Simulation summary

At the HISS + transition-state theory with a kT/h prefactor level, an ordinary bond between two Si atoms near the boundary between SiO₂ and Si₀.₅Ge₀.₅(001) epitaxially strained to Si (1.6 Å into the Si0.5Ge0.5 from interface 1, total charge 0, reaction: Si-Si + HCl → Si-Cl + H-Si) (remark: one path at one site in one model; more than one step, with one saddle converged; not checked against measurements) shows a log10 of the ZPE-corrected forward rate constant in s⁻¹ at 125 °C of -6.3, a log10 of the ZPE-corrected forward rate constant in s⁻¹ at 400 °C of 1.8, a zero-point-corrected log10 of the reverse reaction rate in s⁻¹ at 125 °C of 0.3 and a zero-point-corrected log10 of the reverse reaction rate in s⁻¹ at 400 °C of 5.7.
At the r2SCAN+rVV10 level, a Ge dangling bond back-bonded to three Ge atoms near the GeO₂/Ge(001) interface (0.9 Å into the Ge from interface 1, total charge 0, reaction: among the atoms of Ge• + NH3, a step that breaks Ge-Ge and N-H and forms Ge-H and Ge-N) (remark: one path at one site in one model; a more direct path may be much lower; may include a change elsewhere in the stack; more than one step, with one saddle converged; not checked against measurements) shows a forward activation energy of 2.35 eV.
According to r²SCAN, N_O-H complex near the a-HfO₂/a-In₃GaZn₂O₈ interface (in the amorphous In₃GaZn₂O₈, 2.6 Å away from interface 1) (remark: one site in one model; one charge is only metastable; the glass itself may hold the carrier; the passivant doesn't stay bonded at the defect; includes a wider rearrangement of the stack; the same calculation in HSE06 missed its lab check) has an Et − Ev (+2/+1), a-In₃GaZn₂O₈ of 1.27 eV.
According to r2SCAN + T-matrix and Boltzmann transport, Ga-site W in zinc-blende GaAs (charge state q = 0, spin S = 1/2, defect density 1×10²⁰ cm⁻³) (remark: this method missed its lab check; leaves out scattering by the defect's spin or reorientation; rough, as the forces aren't linear in the displacement; the force constants are rough; sensitive to a small gap between the defect's levels) has an average rate of phonon scattering by defects at 0.5 THz from bond-stiffness changes alone of 0.040 ns⁻¹, an average rate of phonon scattering by defects at 1 THz from bond-stiffness changes alone of 0.60 ns⁻¹, an average rate of phonon scattering by defects at 1.5 THz from bond-stiffness changes alone of 3.8 ns⁻¹, an average rate of phonon scattering by defects at 2 THz from bond-stiffness changes alone of 24 ns⁻¹, an average rate of phonon scattering by defects at 3 THz from bond-stiffness changes alone of 38 ns⁻¹ and an average rate of phonon scattering by defects at 4 THz from bond-stiffness changes alone of 3.4 ns⁻¹.
According to r2SCAN+rVV10 on r2SCAN geometries, one impact of a neutral 5 eV Cl atom on free sheet of graphene (incident along the normal, aimed at a point 0.1 Å from the highest C atom, on a line that passes 0.10 Å from C at the top and 1.36 Å from C at the top, slab at 0 K, at the moment of the greatest force on the projectile) (remark: not checked against measurements; one trajectory, not a mean) has a P.E. w.r.t. the resting slab and a non-interacting projectile of 2.76 eV.
According to r²SCAN, a defect pair of N-site O and an interstitial F atom in wurtzite GaN (charge 0, Cs symmetry, local vibrational mode: the 4th highest of 5, in a phonon gap) has a kinetic energy distribution (KED) fraction for the O atom in the defect of 0.80, a kinetic energy fraction of the mode localized on the larger contributor of the 2 Ga neighbors at 2.00 Å from the defect O of 0.04, a lesser of the fractional contributions to the mode kinetic energy from the 2 Ga neighbours 2.00 Å away from the O of the defect of 0.04, a kinetic energy distribution (KED) fraction for the F atom in the defect of 0.03 and an angle of the mode eigenvector to the crystallographic c axis at the defect's oxygen atom of 90 °.
According to r2SCAN+rVV10, layered hexagonal AlN co-doped with 12.5 cat% Sr and 12.5 cat% Zr, held flat (fully relaxed Al₃₆Sr₆Zr₆N₄₈ supercell, one special quasi-random structure) has a cell volume normalised by the number of cation sites of 23.05 Å³ and a c/a ratio of 1.226.
According to transition-state theory on RPBE//r2SCAN+rVV10, the reaction F* + H* → HF(g) (recombinative desorption) at facing atoms of two dimer rows (Ge-F and Ge-H) on silicon (001)-2x1 passivated with hydrogen except at the sites involved (simulation cell of area 2.36 nm²) (remark: r2SCAN+rVV10 missed its lab check on barriers; a state with two lone dangling bonds may have a lower, spin-polarized form) has a log₁₀(k/s⁻¹) for barrier crossing at 400 °C of -0.4, a log₁₀(k/s⁻¹) for barrier crossing at 600 °C of 2.7, a log₁₀(k/s⁻¹) for barrier crossing at 800 °C of 4.7 and a log₁₀(k/s⁻¹) for barrier crossing at 1000 °C of 6.1.
According to TASK, interstitial H near the interface of amorphous Y2O3 on amorphous SiO2 (3.8 Å into the amorphous Y2O3 from interface 1, bonded to 1 O at charge +2, bonded to 3 Y at charge -1) (remark: one site in one model; includes a wider rearrangement of the stack; the H stays a proton, with its electrons on the stack's own atoms; not converged with the cell's size; its depth differs with its charge; the same calculation in HSE06 missed its lab check) has a disproportionation energy U_eff for 2 D^q → D^(q+1) + D^(q−1), q = 0 of -3.03 eV.
At the RPBE//rev-vdW-DF2 level, the reaction SiCl4* → SiCl3* + Cl* on Si-terminated Mo3Si(110) precovered with 8.9 Si per nm² (1.35 nm² cell) shows an Ea,app (from the gas-phase reactant) of 1.69 eV.
At the HSE level, the N_Si–H complex near the Si(001)/HfO₂ interface (8.2 Å deep in Si, interface 2, bottom Si(001)/HfO₂ interface) (remark: one site in one model; not checked against measurements) shows an energy gain on capture of a free H atom (positive if bound) without change of the charge state +1 of 2.26 eV.
According to PBE0-D3(BJ)/SMD//B3LYP-D4, the aqueous oxidation of the Si-Si bond of SiH(OSiH3)2-SiH3 (a cluster model of silicon's native oxide) by peracetic acid with HF (stepwise oxidation mechanism, with 3 additional explicit waters, etchant as a preformed complex at 1 M) (remark: this method missed its lab check) has a ΔG‡(25 °C, largest rise from reactants or any earlier minimum) of 85.1 kJ mol⁻¹ and a log₁₀(k_TST/s⁻¹) per bond (25 °C, [preassociated etchant] = 1 M) of -2.1.
According to r2SCAN + Boltzmann transport, L12 NbRu3 (space group Pm-3m) (remark: this method missed its lab check) has an electron-phonon resistivity ρe-ph at T = 295 K of 12.8 μΩ·cm and an electron-phonon resistivity ρe-ph at T = 373 K of 16.6 μΩ·cm.
At the r²SCAN level, Zr-site Mo in monoclinic ZrO₂ (space group P2₁/c) (lowest-energy configuration for each charge state) (remark: the supercell may bias an open shell's anisotropy; not checked against measurements) shows a biaxial strain coefficient of the formation energy, (001) plane, tensile strain positive, charge state q = 0 of 47 meV/% and a dE_f/dε (uniaxial stress ∥ [100], tensile ε > 0, q = 0) of 9 meV/%.
According to r2SCAN+rVV10, SiH(NMe2)3 adsorbed on a free monolayer of WSe2 (non-dissociative adsorption, θ = 0.66 nm⁻²) has a shortest non-bonded adsorbate H to surface Se distance of 2.91 Å.
According to r2SCAN+rVV10, ZrO₂:N,Cl in the polar Pca21 orthorhombic phase, 3.12% N and 3.12% Cl anion-site substitution (fully relaxed Zr₃₂O₆₀N₂Cl₂ supercell) (remark: not checked against measurements) has a ⟨ε∞⟩ of 5.22.